Simulation summary

r²SCAN predicts that Sn at the coincidence interface of Rh(111) with β-Si3N4(0001) (one solute atom per 1.56 nm², matched at 25:3 surface cells, rotated by 30°, Si3N4 strained by 2% and 2%) (remark: not checked against measurements; an idealized interface, with no sites tried inside the Si3N4; the host has moments that may be an artifact; the fracture surfaces are metastable; includes a transfer of charge that parted faces wouldn't have) has a surface segregation energy, substitutional solute in bulk Rh to the Si3N4 fracture surface, negative if bound of 0.31 eV.